r2SCAN+rVV10 with HSE06 band edges gives the cubic AlSb(100)/tetragonal BiOF(001) heterojunction, coincidence cell 2 a valence band offset of AlSb with respect to BiOF of 4.22 eV and a conduction band offset of AlSb with respect to BiOF of 1.57 eV.
r2SCAN+rVV10 with HSE06 band edges gives the cubic SrF$_2$(111)/hexagonal Li$_3$P(0001) heterojunction a valence band offset of SrF$_2$ with respect to Li$_3$P of -5.42 eV and a conduction band offset of SrF$_2$ with respect to Li$_3$P of 2.37 eV.
r²SCAN predicts that orthorhombic CrIrO$_4$ (space group Cmmm) (remark: the magnetic order is undecided) has a maximum local moment m$_{max}$ of 2.02 Bohr magnetons, a magnetization of 0.27 T, a spin polarization ratio at the Fermi energy (absolute value) of 12 % and an energy by which FM order is favored over the best competing order of 3 meV per magnetic atom.
r2SCAN+rVV10 gives trigonal PtS$_2$(0001) deposited on cubic Si(111) a minimum atom–atom distance between film and substrate of 2.25 Å.
r²SCAN gives Hf in the Cu matrix (T = 550 K) a grain boundary segregation free energy of -0.870 eV, a lowest site segregation energy ΔE$_{seg}$ of -1.05 eV and a volume increase per atom of solute in solid solution of 10.8 Å³.
r2SCAN+rVV10 predicts that tetragonal TeO$_2$(101) deposited on rhombohedral SrNiF$_6$(11$\bar{2}$0) has a work of separation per unit area of 0.329 J/m^2, a minimum atom–atom distance between film and substrate of 2.39 Å and an interface dipole (ID) of -1.12 eV.
r²SCAN predicts that tetragonal Y$_4$Ga$_2$O (space group I4/mmm) has a net spin moment of 0.00 μ_B/atom.
r2SCAN+rVV10 gives hexagonal Cr$_2$AlC(0001) deposited on monoclinic LuTaO$_4$(010) a minimum atom–atom distance between film and substrate of 1.91 Å and an interface dipole (ID) of 0.318 eV.
r²SCAN gives hexagonal Hf$_5$Ge$_3$ (space group P6$_3$/mcm) a net spin moment of 0.00 μ_B/atom.
r2SCAN+rVV10 predicts that P4/mmm NbRu(110) on I41/amd TiO2(101) has a minimum atom–atom distance between film and substrate of 1.94 Å and an interface dipole (ID) of -0.593 eV.
r2SCAN+rVV10 gives hexagonal MoC(10$\bar{1}$0) deposited on trigonal La$_2$O$_3$(0001) (remark: this method failed a lab check: work of separation) a work of separation per unit area of 1.34 J/m^2.
r2SCAN+rVV10 with HSE06 band edges predicts that WS2 on CdPSe3 has a conduction band offset of WS$_2$ with respect to CdPSe$_3$ of 0.0598 eV.